Relaxed structures from a DFT study of these cases:
- an O vacancy with added F near the interface of SiO2 on the polar faces of 4H-SiC
- an O vacancy near the interface of SiO2 on the polar faces of 4H-SiC

They can include metastable forms and reference structures, such as a clean host or a free molecule. Learned potentials proposed many of the starting structures, and made any amorphous part.

A periodic cell (C91FH8O62Si120, charge -1), relaxed in r2SCAN:
282
Lattice="11.0972 0 0 -0.4268 11.089 0 -0.8096 0.6209 25.9901" pbc="T T T"
C 4.08 4.596 0.505
C 3.198 7.599 0.63
C 4.936 1.621 0.699
C 0.995 5.273 0.744
C 6.197 6.84 0.675
C 10.875 0.09 0.801
C 7.98 1.005 0.75
C 1.905 2.356 0.786
C 10.032 3.027 0.804
C 7.057 3.859 0.785
C 9.204 6.039 0.842
C 0.206 8.27 0.826
C 8.321 9.006 0.806
C 5.347 9.796 0.764
C 2.344 10.534 0.781
Si 2.778 5.827 1.169
Si 7.112 10.246 1.24
Si 3.638 2.878 1.264
Si 5.77 5.114 1.28
Si 7.9 7.355 1.33
Si 4.922 8.065 1.31
Si 1.476 0.631 1.399
Si 6.624 2.142 1.359
Si 0.622 3.553 1.398
Si 8.757 4.298 1.406
Si -0.207 6.567 1.441
Si 1.915 8.791 1.351
Si 9.96 9.461 1.392
Si 4.07 11.007 1.371
Si 9.649 1.333 1.511
C 2.774 5.823 3.131
C 6.615 2.133 3.249
C 3.638 2.882 3.186
C 5.75 5.093 3.193
C 4.908 8.054 3.208
C 1.932 8.784 3.244
C 7.048 10.303 3.211
C 1.494 0.649 3.281
C 9.622 1.368 3.348
C 0.638 3.59 3.279
C 8.755 4.332 3.28
C -0.199 6.552 3.3
C 7.895 7.282 3.252
C 10.04 9.506 3.296
C 4.061 11.013 3.253
Si 5.333 3.372 3.843
Si 2.359 4.11 3.829
Si 4.475 6.326 3.815
Si 6.626 8.556 3.827
Si 6.199 0.406 3.868
Si 3.208 1.157 3.863
Si 0.23 1.874 3.929
Si 8.319 2.611 3.899
Si 10.462 4.827 3.897
Si 7.46 5.58 3.859
Si 1.517 7.054 3.853
Si 9.596 7.789 3.89
Si 3.635 9.284 3.863
Si 0.641 10.005 3.894
Si 8.744 10.724 3.902
C 2.36 4.114 5.745
C 4.474 6.331 5.731
C 6.609 8.551 5.743
C 6.186 0.408 5.769
C 3.204 1.16 5.77
C 0.22 1.884 5.808
C 8.315 2.617 5.784
C 5.332 3.37 5.751
C 10.46 4.836 5.782
C 7.458 5.577 5.76
C 1.512 7.06 5.756
C 9.604 7.792 5.783
C 3.63 9.289 5.766
C 0.648 10.017 5.794
C 8.744 10.742 5.793
Si 1.501 0.656 6.409
Si 9.596 1.381 6.392
Si 6.603 2.126 6.382
Si 3.632 2.882 6.387
Si 0.656 3.617 6.386
Si 8.743 4.348 6.379
Si 5.748 5.099 6.364
Si 2.782 5.834 6.382
Si -0.2 6.567 6.375
Si 7.882 7.314 6.363
Si 4.908 8.055 6.37
Si 1.929 8.786 6.393
Si 10.03 9.518 6.401
Si 7.033 10.265 6.396
Si 4.057 11.014 6.393
C 7.879 7.326 8.248
C 1.495 0.666 8.303
C 9.592 1.386 8.27
C 6.597 2.123 8.271
C 3.629 2.881 8.292
C 0.659 3.624 8.269
C 8.747 4.353 8.262
C 5.741 5.107 8.254
C 2.776 5.837 8.287
C -0.197 6.576 8.258
C 4.904 8.057 8.273
C 1.924 8.79 8.289
C 10.027 9.529 8.293
C 7.031 10.274 8.296
C 4.05 11.014 8.295
Si 7.007 3.855 8.845
Si 9.177 6.111 8.836
Si 7.888 0.912 8.92
Si 4.898 1.648 8.94
Si 1.925 2.398 8.927
Si 10.053 3.102 8.857
Si 4.049 4.605 8.921
Si 1.067 5.344 8.915
Si 6.182 6.827 8.893
Si 3.206 7.561 8.919
Si 0.212 8.296 8.907
Si 8.312 9.041 8.91
Si 5.325 9.779 8.924
Si 2.347 10.518 8.918
Si -0.65 11.26 8.914
C 10.061 3.096 10.722
C 6.996 3.85 10.699
C 9.174 6.122 10.691
C 7.888 0.922 10.835
C 1.919 2.412 10.835
C 4.05 4.612 10.833
C 1.062 5.348 10.829
C 6.182 6.831 10.795
C 3.207 7.569 10.828
C 0.204 8.296 10.802
C 8.307 9.045 10.811
C 5.323 9.785 10.832
C 2.34 10.526 10.807
C -0.658 11.273 10.81
C 4.892 1.653 10.873
Si 8.743 4.357 11.114
Si 1.483 0.677 11.408
Si 5.783 5.096 11.398
Si -0.249 6.566 11.412
Si 7.894 7.302 11.407
Si 1.908 8.801 11.418
Si 10.022 9.542 11.41
Si 9.595 1.425 11.458
Si 6.617 2.167 11.457
Si 3.612 2.904 11.502
Si 0.614 3.626 11.456
Si 2.775 5.847 11.459
Si 4.918 8.061 11.465
Si 7.032 10.28 11.451
Si 4.035 11.002 11.477
C 8.746 4.346 12.84
C 1.484 0.684 13.265
C 5.824 5.09 13.281
C -0.28 6.544 13.323
C 7.91 7.278 13.314
C 1.886 8.805 13.291
C 10.022 9.561 13.286
C 7.031 10.285 13.344
C 9.588 1.456 13.437
C 6.627 2.185 13.394
C 0.571 3.634 13.404
C 2.79 5.867 13.367
C 4.934 8.061 13.405
C 4.03 10.99 13.398
C 3.591 2.928 13.468
Si 7.644 5.444 13.817
Si 8.363 2.884 13.894
Si 10.204 4.799 13.864
Si 4.56 6.309 13.927
Si 1.429 7.084 13.902
Si 9.601 7.825 13.891
Si 0.625 10.052 13.883
Si 6.178 0.435 13.968
Si 3.171 1.154 13.957
Si 0.228 1.886 13.975
Si 5.355 3.424 13.97
Si 2.25 4.201 14.039
Si 6.671 8.536 13.989
Si 3.571 9.226 14.007
Si 8.737 10.782 13.954
C 8.73 4.409 15.165
H 1.268 7.176 15.347
O 9.533 7.968 15.529
O 0.667 10.228 15.53
O 6.07 0.438 15.584
O 2.952 1.036 15.588
O 0.42 1.69 15.636
O 5.52 3.653 15.601
O 4.782 6.184 15.561
O 6.987 8.587 15.628
O 3.355 8.947 15.617
O 8.74 10.533 15.591
O 1.972 4.488 15.654
Si 1.512 0.575 16.191
Si 8.48 9.031 16.187
H 8.712 4.45 16.251
Si 5.171 4.933 16.528
Si 6.171 0.834 17.132
H 10.371 1.851 17.055
Si 2.374 5.147 17.085
O 2.442 6.761 17.074
Si 3.091 8.248 17.06
O 7.427 1.833 17.307
O 3.853 4.573 17.399
O 4.838 1.648 17.594
O 6.239 5.317 17.671
O 1.595 0.466 17.794
O 4.522 8.202 17.78
O 8.708 9.016 17.77
O 9.999 1.646 17.924
O 5.928 10.512 17.928
O 2.108 9.151 17.961
O 1.448 4.633 18.305
Si 8.581 2.238 18.37
O 8.673 3.865 18.51
Si 5.481 9.135 18.668
O 8.89 6.578 18.756
Si 1.444 10.327 18.823
Si 4.481 2.306 19.037
O 6.685 8.141 19.049
Si 8.3 8.071 19.024
O 2.919 2.661 19.241
Si 5.83 5.094 19.267
O 5.411 3.546 19.435
F 0.064 9.843 19.387
Si 8.65 5.151 19.502
Si 1.813 3.763 19.641
H 4.783 6.004 19.719
O 8.144 1.537 19.755
O 4.909 1.142 20.047
O 4.714 9.564 20.022
O 2.353 10.711 20.106
O 0.459 3.06 20.183
O 7.171 5.281 20.155
O 8.791 8.606 20.444
Si 3.905 10.841 20.587
O 9.751 4.931 20.654
O 2.372 4.721 20.85
Si 8.487 1.315 21.313
Si -0.57 3.66 21.302
O 8.87 11.017 21.512
O 9.463 2.543 21.738
O 1.022 6.769 21.79
Si 9.001 9.412 21.836
O 7.063 1.33 22.113
Si 1.619 5.3 22.179
O 4.223 10.969 22.15
O -0.55 9.009 22.262
O 0.378 4.265 22.487
Si 0.123 7.651 22.823
Si 5.497 11.598 22.956
O 9.953 6.706 23.229
O 2.539 5.463 23.499
O 6.249 10.365 23.609
Si 7.544 9.412 23.71
O 5.257 1.347 24.144
O 8.84 4.407 24.112
O 1.132 7.927 24.065
O 6.715 8.039 24.121
O 4.146 3.625 24.211
O 9.811 2.013 24.338
O 5.067 5.938 24.31
O 3.952 8.153 24.254
O 2.404 10.097 24.348
O 2.618 1.565 24.402
O 8.685 10.406 24.401
O 0.003 11.198 24.379
Si 9.598 5.808 24.514
Si 3.689 5.109 24.603
Si 4.067 2.16 24.838
Si 5.35 7.471 24.795
Si 2.463 8.54 24.774
Si 1.505 11.288 24.932
Si 9.633 11.605 24.94
Si 8.825 3.08 25.071
O 7.487 2.097 25.339
O -0.067 5.621 25.301
O 8.568 6.704 25.381
H 1.016 2.986 25.681
H 6.292 4.466 25.681
H -0.643 8.853 25.721
H 4.52 10.432 25.659

A periodic cell (C91FH8O62Si120, net moment 1 μB), relaxed in r2SCAN:
282
Lattice="11.0972 0 0 -0.4268 11.089 0 -0.8096 0.6209 25.9901" pbc="T T T"
C 4.036 4.635 0.504
C 3.151 7.63 0.629
C 7.931 1.042 0.732
C 4.891 1.643 0.666
C 0.948 5.3 0.723
C 6.133 6.862 0.699
C 8.244 9.028 0.696
C 10.826 0.113 0.764
C 1.859 2.384 0.763
C 9.987 3.05 0.778
C 7.008 3.889 0.773
C 9.159 6.065 0.813
C 0.16 8.288 0.799
C 5.281 9.82 0.774
C 2.29 10.558 0.76
Si 3.594 2.905 1.246
Si 2.731 5.856 1.165
Si 6.568 2.176 1.345
Si 5.715 5.129 1.29
Si 7.83 7.321 1.346
Si 4.857 8.088 1.329
Si 1.872 8.817 1.342
Si 7.009 10.322 1.267
Si 1.435 0.662 1.379
Si 0.579 3.579 1.38
Si 8.713 4.316 1.386
Si -0.248 6.584 1.429
Si 9.957 9.498 1.369
Si 4.007 11.042 1.361
Si 9.608 1.365 1.49
C 2.735 5.842 3.121
C 6.577 2.15 3.232
C 3.601 2.9 3.167
C 5.713 5.11 3.191
C 7.86 7.317 3.229
C 4.864 8.072 3.213
C 1.889 8.803 3.23
C 7.018 10.311 3.187
C 4.018 11.034 3.239
C 1.452 0.667 3.258
C 9.585 1.387 3.325
C 0.601 3.608 3.259
C 8.719 4.354 3.259
C -0.236 6.57 3.283
C 9.983 9.519 3.252
Si 5.294 3.386 3.84
Si 2.323 4.126 3.819
Si 7.424 5.592 3.849
Si 4.434 6.34 3.818
Si 1.482 7.07 3.846
Si 6.579 8.569 3.831
Si 6.156 0.427 3.856
Si 3.169 1.177 3.854
Si 0.195 1.894 3.916
Si 8.283 2.631 3.886
Si 10.43 4.842 3.887
Si 9.568 7.802 3.882
Si 3.592 9.305 3.861
Si 0.604 10.024 3.875
Si 8.712 10.749 3.892
C 6.164 0.414 5.749
C 5.306 3.377 5.74
C 2.335 4.123 5.731
C 7.436 5.593 5.741
C 4.448 6.34 5.723
C 1.487 7.07 5.742
C 6.585 8.562 5.731
C 3.177 1.17 5.756
C 0.194 1.895 5.791
C 8.29 2.629 5.767
C 10.436 4.847 5.766
C 9.58 7.804 5.765
C 3.601 9.301 5.755
C 0.615 10.027 5.77
C 8.719 10.752 5.773
Si 1.476 0.666 6.399
Si 9.574 1.393 6.383
Si 6.58 2.135 6.374
Si 3.607 2.89 6.382
Si 0.634 3.626 6.378
Si 8.723 4.358 6.37
Si 5.724 5.107 6.356
Si 2.757 5.841 6.377
Si -0.221 6.575 6.367
Si 7.862 7.324 6.358
Si 4.88 8.064 6.365
Si 1.902 8.795 6.384
Si 10.005 9.529 6.395
Si 7.011 10.275 6.39
Si 4.032 11.023 6.385
C 8.735 4.355 8.247
C 5.73 5.107 8.239
C -0.209 6.579 8.244
C 7.868 7.329 8.233
C 1.481 0.668 8.289
C 9.58 1.389 8.256
C 6.584 2.124 8.257
C 3.615 2.883 8.281
C 0.646 3.626 8.258
C 2.762 5.838 8.275
C 4.891 8.061 8.259
C 1.909 8.795 8.275
C 10.014 9.533 8.279
C 7.019 10.277 8.281
C 4.037 11.019 8.281
Si 6.998 3.855 8.836
Si 9.168 6.111 8.827
Si 7.878 0.915 8.913
Si 4.887 1.651 8.934
Si 1.913 2.399 8.924
Si 10.043 3.103 8.851
Si 4.038 4.605 8.914
Si 1.057 5.344 8.91
Si 6.172 6.826 8.88
Si 3.193 7.562 8.909
Si 0.202 8.298 8.899
Si 8.301 9.043 8.901
Si 5.314 9.782 8.914
Si 2.336 10.521 8.912
Si -0.66 11.263 8.908
C 10.063 3.091 10.713
C 6.999 3.844 10.688
C 9.177 6.115 10.677
C 7.889 0.919 10.823
C 1.918 2.406 10.832
C 4.05 4.605 10.823
C 1.063 5.339 10.822
C 6.185 6.82 10.771
C 3.206 7.563 10.812
C 0.204 8.291 10.79
C 8.307 9.041 10.797
C 5.323 9.781 10.816
C 2.339 10.522 10.8
C -0.657 11.27 10.801
C 4.892 1.65 10.863
Si 8.745 4.351 11.108
Si 1.484 0.671 11.412
Si 5.786 5.087 11.386
Si -0.243 6.558 11.405
Si 7.897 7.294 11.389
Si 4.925 8.049 11.439
Si 1.911 8.794 11.41
Si 10.025 9.537 11.401
Si 7.032 10.276 11.44
Si 9.598 1.421 11.455
Si 6.619 2.159 11.45
Si 3.612 2.897 11.502
Si 0.616 3.618 11.462
Si 2.778 5.841 11.453
Si 4.038 10.999 11.47
C 8.759 4.335 12.833
C 1.494 0.67 13.271
C 5.835 5.071 13.267
C -0.262 6.531 13.312
C 7.923 7.264 13.287
C 1.905 8.791 13.283
C 10.036 9.551 13.272
C 7.04 10.277 13.33
C 9.6 1.447 13.434
C 6.638 2.171 13.383
C 0.582 3.62 13.421
C 2.804 5.856 13.359
C 4.959 8.037 13.359
C 4.045 10.98 13.391
C 3.598 2.914 13.472
Si 7.654 5.433 13.805
Si 8.373 2.874 13.889
Si 10.213 4.789 13.864
Si 4.578 6.293 13.911
Si 1.448 7.072 13.904
Si 9.615 7.809 13.862
Si 0.643 10.033 13.883
Si 8.748 10.772 13.937
Si 6.191 0.426 13.972
Si 3.18 1.136 13.97
Si 0.24 1.866 13.999
Si 5.367 3.405 13.962
Si 6.686 8.521 13.957
Si 3.611 9.202 13.963
Si 2.264 4.197 14.05
C 8.734 4.402 15.159
H 1.305 7.162 15.354
O 4.816 6.153 15.546
O 9.55 7.944 15.495
O 0.704 10.183 15.534
O 6.082 0.446 15.592
O 2.966 1.01 15.605
O 5.539 3.615 15.594
O 7.003 8.566 15.592
O 3.503 8.861 15.558
O 8.753 10.517 15.57
O 0.433 1.637 15.664
O 2.006 4.512 15.665
Si 8.496 9.007 16.144
Si 1.535 0.524 16.219
H 8.712 4.441 16.245
Si 5.211 4.902 16.519
Si 3.353 8.19 17.019
H 10.371 1.742 17.13
Si 2.432 5.159 17.099
O 2.545 6.781 17.111
Si 6.217 0.773 17.157
O 7.434 1.819 17.349
O 3.898 4.551 17.399
O 4.865 1.488 17.724
O 6.29 5.26 17.662
O 4.807 8.062 17.699
O 8.751 8.976 17.712
O 1.188 11.454 17.83
O 2.596 9.292 17.9
O 6.077 10.441 17.899
O 9.992 1.54 17.996
O 1.51 4.643 18.323
Si 8.588 2.183 18.425
O 8.726 3.806 18.554
Si 5.631 9.072 18.655
O 8.955 6.536 18.768
Si 1.672 10.227 18.787
Si 8.447 8.062 19.009
Si 4.516 2.23 19.129
F 0.426 9.317 19.131
O 6.847 8.171 19.205
O 2.958 2.64 19.268
Si 5.869 5.032 19.255
O 5.47 3.477 19.436
Si 8.685 5.117 19.517
Si 1.858 3.754 19.652
H 4.811 5.934 19.698
O 8.131 1.479 19.814
O 4.743 9.519 19.92
O 7.2 5.245 20.149
O 4.885 1.135 20.25
O 0.494 3.058 20.185
O 2.416 10.626 20.178
O 9.143 8.69 20.303
Si 3.995 10.739 20.649
O 9.766 4.907 20.691
O 2.404 4.705 20.876
Si 9.943 9.891 21.054
Si -0.541 3.634 21.307
Si 8.511 1.264 21.366
O 8.833 10.943 21.642
O 9.505 2.498 21.739
O 1.014 6.753 21.772
O 7.138 1.212 22.235
Si 1.621 5.297 22.177
O -0.315 9.096 22.215
O 4.484 10.664 22.191
O 0.396 4.247 22.503
Si 0.149 7.672 22.792
Si 5.533 11.555 23.072
O 9.935 6.795 23.211
O 2.513 5.538 23.506
O 5.091 1.487 23.925
O 8.806 4.455 24.094
O 1.117 7.918 24.078
O 4.076 3.7 24.223
O 6.175 10.651 24.231
O 9.723 2.019 24.314
O 5.054 5.991 24.312
O 3.914 8.194 24.271
O 6.653 8.239 24.283
O 2.365 10.133 24.334
O -0.034 11.228 24.334
O 2.526 1.623 24.4
O 8.704 10.348 24.373
Si 9.564 5.87 24.473
Si 3.652 5.181 24.606
Si 3.986 2.22 24.791
Si 5.295 7.514 24.822
Si 2.42 8.575 24.772
Si 7.291 9.667 24.828
Si 1.459 11.322 24.91
Si 9.604 11.62 24.894
Si 8.764 3.118 25.042
O 7.405 2.147 25.322
O -0.117 5.655 25.285
O 8.523 6.756 25.355
H 0.973 3.017 25.659
H 6.231 4.496 25.669
H -0.666 8.863 25.694
H 4.442 10.457 25.671

A periodic cell (C91FH8O62Si120, charge +1), relaxed in r2SCAN:
282
Lattice="11.0972 0 0 -0.4268 11.089 0 -0.8096 0.6209 25.9901" pbc="T T T"
C 4.069 4.637 0.503
C 4.937 1.635 0.644
C 3.181 7.628 0.627
C 7.967 1.043 0.73
C 0.981 5.304 0.723
C 6.168 6.865 0.698
C 8.286 9.028 0.702
C 10.857 0.112 0.758
C 1.892 2.383 0.755
C 10.021 3.054 0.776
C 7.039 3.891 0.773
C 9.191 6.068 0.811
C 0.191 8.29 0.799
C 5.31 9.817 0.782
C 2.323 10.561 0.753
Si 3.631 2.899 1.235
Si 2.762 5.854 1.171
Si 6.603 2.177 1.346
Si 5.747 5.131 1.295
Si 4.888 8.087 1.337
Si 1.902 8.82 1.343
Si 7.04 10.323 1.271
Si 1.466 0.663 1.378
Si 0.613 3.581 1.38
Si 8.743 4.318 1.388
Si -0.218 6.586 1.434
Si 7.862 7.321 1.354
Si 9.992 9.5 1.379
Si 4.04 11.043 1.362
Si 9.638 1.367 1.49
C 2.757 5.844 3.123
C 6.6 2.151 3.232
C 3.625 2.899 3.16
C 5.734 5.112 3.193
C 7.882 7.319 3.234
C 4.885 8.072 3.217
C 1.911 8.806 3.23
C 7.04 10.312 3.189
C 4.04 11.036 3.239
C 1.474 0.669 3.257
C 9.607 1.389 3.325
C 0.624 3.61 3.257
C 8.741 4.356 3.26
C -0.216 6.572 3.286
C 10.006 9.522 3.257
Si 5.315 3.387 3.842
Si 2.346 4.126 3.82
Si 4.454 6.341 3.824
Si 6.598 8.571 3.838
Si 6.176 0.429 3.86
Si 3.19 1.179 3.856
Si 0.215 1.896 3.918
Si 8.303 2.633 3.889
Si 10.45 4.844 3.891
Si 7.444 5.594 3.855
Si 1.502 7.072 3.851
Si 9.588 7.804 3.889
Si 3.612 9.307 3.865
Si 0.625 10.027 3.88
Si 8.732 10.752 3.897
C 5.317 3.38 5.743
C 2.347 4.125 5.733
C 7.446 5.595 5.746
C 4.458 6.343 5.729
C 1.497 7.073 5.747
C 6.595 8.565 5.737
C 6.174 0.417 5.753
C 3.188 1.173 5.759
C 0.205 1.897 5.793
C 8.301 2.631 5.77
C 10.447 4.849 5.77
C 9.589 7.807 5.771
C 3.612 9.304 5.76
C 0.626 10.03 5.775
C 8.728 10.755 5.778
Si 1.485 0.669 6.404
Si 9.583 1.396 6.388
Si 6.59 2.138 6.379
Si 3.616 2.893 6.387
Si 0.644 3.629 6.382
Si 8.732 4.361 6.375
Si 5.734 5.111 6.362
Si 2.767 5.844 6.383
Si -0.212 6.578 6.373
Si 7.869 7.327 6.365
Si 4.889 8.067 6.373
Si 1.911 8.798 6.391
Si 10.014 9.532 6.4
Si 7.019 10.278 6.396
Si 4.041 11.026 6.391
C 5.729 5.112 8.248
C 7.865 7.333 8.243
C 1.482 0.671 8.296
C 9.58 1.393 8.262
C 6.584 2.128 8.264
C 3.616 2.887 8.289
C 0.647 3.629 8.263
C 8.733 4.359 8.254
C 2.762 5.843 8.284
C -0.21 6.583 8.252
C 4.889 8.065 8.27
C 1.91 8.798 8.284
C 10.014 9.537 8.287
C 7.017 10.281 8.29
C 4.037 11.022 8.291
Si 6.995 3.859 8.844
Si 9.165 6.115 8.833
Si 7.876 0.919 8.919
Si 4.885 1.653 8.942
Si 1.912 2.402 8.928
Si 10.041 3.108 8.855
Si 4.036 4.609 8.922
Si 1.055 5.348 8.914
Si 6.167 6.832 8.894
Si 3.191 7.567 8.92
Si 0.2 8.302 8.906
Si 8.299 9.047 8.908
Si 5.311 9.785 8.925
Si 2.333 10.524 8.92
Si -0.661 11.267 8.912
C 10.051 3.097 10.719
C 6.985 3.849 10.698
C 9.162 6.12 10.685
C 7.878 0.923 10.833
C 1.908 2.409 10.84
C 4.039 4.61 10.834
C 1.052 5.344 10.828
C 6.167 6.83 10.795
C 3.193 7.568 10.831
C 0.194 8.296 10.801
C 8.296 9.046 10.807
C 5.31 9.784 10.835
C 2.327 10.525 10.813
C -0.667 11.275 10.809
C 4.881 1.651 10.875
Si 8.732 4.356 11.114
Si 1.472 0.676 11.42
Si 5.771 5.093 11.401
Si -0.257 6.562 11.406
Si 7.882 7.3 11.398
Si 1.897 8.799 11.426
Si 10.013 9.543 11.405
Si 7.021 10.28 11.448
Si 9.586 1.427 11.456
Si 6.606 2.164 11.458
Si 3.602 2.901 11.505
Si 0.604 3.623 11.462
Si 2.764 5.844 11.462
Si 4.902 8.06 11.47
Si 4.022 10.999 11.484
C 8.737 4.34 12.84
C 1.474 0.676 13.287
C 5.814 5.08 13.289
C -0.286 6.534 13.314
C 7.899 7.272 13.302
C 1.877 8.795 13.308
C 10.014 9.558 13.281
C 7.019 10.279 13.343
C 9.581 1.454 13.441
C 6.618 2.175 13.399
C 0.564 3.627 13.422
C 2.781 5.857 13.374
C 4.917 8.053 13.421
C 4.017 10.98 13.415
C 3.582 2.918 13.477
Si 7.635 5.439 13.815
Si 8.353 2.88 13.895
Si 10.194 4.794 13.867
Si 4.55 6.296 13.936
Si 1.419 7.07 13.908
Si 9.595 7.814 13.861
Si 0.614 10.04 13.895
Si 8.727 10.781 13.938
Si 6.168 0.427 13.973
Si 3.164 1.148 13.974
Si 0.217 1.878 13.996
Si 5.347 3.411 13.975
Si 2.247 4.192 14.049
Si 6.659 8.526 13.975
Si 3.557 9.216 14.034
C 8.719 4.407 15.166
H 1.262 7.146 15.358
O 9.539 7.952 15.499
O 6.047 0.424 15.596
O 2.952 1.027 15.62
O 5.505 3.617 15.615
O 4.773 6.161 15.577
O 6.983 8.569 15.618
O 0.665 10.205 15.556
O 8.734 10.53 15.58
O 0.41 1.663 15.674
O 1.996 4.467 15.675
O 3.327 8.943 15.667
Si 8.483 9.017 16.13
Si 1.514 0.551 16.202
H 8.7 4.448 16.252
Si 5.18 4.908 16.534
H 10.371 1.706 17.097
Si 2.396 5.11 17.109
O 2.436 6.733 17.126
Si 3.108 8.202 17.093
Si 6.209 0.742 17.15
O 7.424 1.79 17.332
O 3.879 4.558 17.437
O 6.269 5.28 17.671
O 8.753 8.967 17.709
O 4.864 1.424 17.772
O 4.558 8.157 17.79
O 1.187 11.493 17.837
O 6.08 10.405 17.887
O 9.994 1.491 17.964
O 2.114 9.078 18.087
O 1.49 4.567 18.337
Si 8.593 2.143 18.387
O 8.732 3.76 18.531
Si 5.57 9.068 18.642
O 8.939 6.476 18.701
Si 8.375 7.974 18.913
Si 1.626 10.359 18.88
O 6.779 8.091 19.098
Si 4.544 2.213 19.155
O 2.974 2.576 19.282
Si 5.874 5.031 19.263
O 5.482 3.473 19.426
Si 8.697 5.066 19.489
Si 1.875 3.694 19.66
H 4.829 5.927 19.746
F 0.086 10.028 19.66
O 8.146 1.44 19.783
O 4.786 9.549 19.961
O 7.225 5.221 20.141
O 0.518 2.988 20.207
O 9.095 8.586 20.238
O 2.467 10.671 20.21
O 4.936 1.162 20.317
O 9.806 4.883 20.644
Si 4.062 10.764 20.707
O 2.44 4.637 20.879
Si 9.996 9.664 20.946
Si 8.641 1.207 21.29
Si -0.515 3.619 21.302
O 9.277 11.023 21.301
O 9.509 2.496 21.728
O 1.068 6.694 21.748
O -0.165 9.024 22.05
O 7.348 0.915 22.217
Si 1.672 5.24 22.181
O 4.537 10.642 22.24
O 0.415 4.227 22.499
Si 0.232 7.612 22.78
Si 5.622 11.519 23.098
O 9.974 6.822 23.202
O 2.545 5.517 23.508
O 5.209 1.571 23.824
O 1.17 7.925 24.047
O 8.854 4.463 24.085
O 4.115 3.704 24.217
O 9.767 2.03 24.306
O 5.088 5.997 24.306
O 3.955 8.196 24.265
O 6.689 8.253 24.27
O 2.392 10.124 24.325
O 8.717 10.374 24.315
O 6.172 10.658 24.325
O 0.004 11.235 24.321
O 2.62 1.589 24.361
Si 9.595 5.884 24.475
Si 3.692 5.18 24.615
Si 4.071 2.212 24.757
Si 5.335 7.517 24.824
Si 2.467 8.574 24.779
Si 7.33 9.668 24.848
Si 1.502 11.324 24.906
Si 9.639 11.628 24.89
Si 8.806 3.126 25.043
O 7.45 2.146 25.316
O -0.082 5.685 25.276
O 8.547 6.765 25.348
H 1.002 3.015 25.649
H 6.262 4.5 25.669
H -0.64 8.865 25.694
H 4.466 10.447 25.68
